Within PET-OMAD-S (machine-learned potential), CuPd2Sn4 (R-3m, No. 166) (remark: without LO-TO splitting) is found to have a highest-frequency Γ mode without LO–TO splitting of 223 cm-1.
Within GGA-PBEsol, GePtYb (Pnma, No. 62) is found to have a V/N of 18.7 Å^3/atom.
Within LDA, the (001) facet of Cr6PtRh5 (Immm, No. 71) (11.2 Å film) (remark: doubtful) is found to have an average DOS within approximately ±0.2 eV of the Fermi level of 1.214 states/eV per atom and a spin polarization near the Fermi level of 13.37 %.
Within r²SCAN, Se substituting for N in AgCNS (Pnnm) (12.5% Se) is found to have a net spin magnetization integrated over the cell of 1 μ_B and a maximum atom-resolved spin moment of 0.359 μ_B.
Within r²SCAN, a substitutional Sn impurity at the Ga site (Sn_{Ga}) in AsGaSZn (R3m, No. 160) (1 in 13) (remark: doubtful) is found to have a substitutional energy of 2.02 eV.
Within LDA+U, the (10-10) surface of DyAgSn (P63mc) (4.1 Å film) is found to have a magnetization M of 1.76 μB/atom.
Within HISS, the (100) surface of YAgS2 (C2) (10.0 Å film) is found to have a conduction band minimum below the vacuum level of 3.82 eV.
Within GGA-PBEsol, Al6Co3Cu2Ir3 (Pm, No. 6) is found to have a magnetization M of 0.19 μB/atom.
The (010) facet of CdKSnTe4Tl (I222, No. 23) (16.8 Å film) was studied in vdW-DF-cx (remark: doubtful: it includes the strain energy of another functional's geometry), where its surface energy γ equals 0.30 J m-2.
As2Cd2Ra (P-3m1, No. 164) was studied in r²SCAN+rVV10, where its electron band mass equals 0.05 m₀.
The (110) surface of FePt4 (I4/m) (8.7 Å film) was studied in SevenNet-l3i5 (machine-learned potential), where its surface energy γ equals 1.56 J m-2.
Within HSE, As2FeZr6 (P-62m, No. 189) is found to have an average DOS within approximately ±0.4 eV of the Fermi level of 0.647 states/eV per atom, a Hill-averaged shear modulus GH of 84.19 GPa, a Young's modulus E in the Hill approximation of 208.7 GPa, an elastic constant C11 of 239.4 GPa, an elastic constant C12 of 88.22 GPa and an elastic constant C13 of 80.44 GPa.
Sc3NiAl3Si2 (P-62m) was studied in PBEsol+DMFT, where its largest local d moment surviving at long times in the paramagnet equals 0.037 μ_B, its largest instantaneous d-shell moment m_inst equals 0.984 μ_B and its mass enhancement m*/m equals 1.035.
S substituting for Te (site 1 of 2) in SrSn2Te3 (C2/m) (1 in 15) was studied in PET-MAD-S 1.6 (machine-learned potential), where its substitutional energy equals -0.43 eV.
Within SevenNet-0 (machine-learned potential), a substitutional Hf impurity at the In site (Hf_{In}) in rock-salt AsIn (Fm-3m, No. 225) (1 in 16) is found to have a substitutional energy of -1.99 eV.
Within HSE, the (010) facet of Se4Sn5 (P2_1/c, No. 14) (5.7 Å film) (remark: doubtful: it includes the strain energy of another functional's geometry) is found to have a surface energy γ of 0.30 J m-2.